Calculated properties

We ran r²SCAN+U on FeCu2F9 in P-3m1, #164 and found that its average net Bader charge per Cu atom is 1.83 e, its average net Bader charge per Fe atom is 2.21 e and its average net Bader charge per F atom is -0.65 e.
When Sc5GaSn3 in P63/mcm is calculated with DFT (r2SCAN), the mean atomic volume is 22.0 Å^3/atom.